SrHg2P2 (I4/mmm) was studied in the learned potential PET-MAD, at its own relaxed structure and not DFT's, where its volume in a learned potential, at its own relaxed structure equals 23.68 Å³ per atom, its formation energy in a learned potential, at its own relaxed structures equals -0.249 eV per atom and its energy above rivals in a learned potential, at its own relaxed structures equals 331 meV per atom.